Formula & Space group & Case & Method & Remark & Result \\
\hline
lead zirconate titanate 50/50 & Pmm2 & (010) biaxial strain, ε = -1% & RPBE & doubtful: it includes the strain energy of another functional's geometry & strain energy 5.564 meV atom⁻¹ \\
Li$_{2}$AuGe & F$\bar{4}$3m & uniaxially strained by +1.6% along [001] & PET-OMAD-S (machine-learned potential) & - & strain energy 0.300 meV atom⁻¹; uniaxial tensile stress (negative in compression) 0.392 GPa \\
GaAlAs2 & P-4m2 & -4.5% biaxial strain in the (001) plane, other dimensions held & DFT (PBEsol) & - & strain energy 52.34 meV atom⁻¹; direction-averaged in-plane stress σ$_{ip}$ (positive for tension) -8.911 GPa \\
Ta2Nb2As4SbP3 & Cm & -1% biaxial strain in the (010) plane & SevenNet-l3i5 (machine-learned potential) & - & strain energy 2.672 meV atom⁻¹; direction-averaged in-plane stress σ$_{ip}$ (positive for tension) -2.389 GPa \\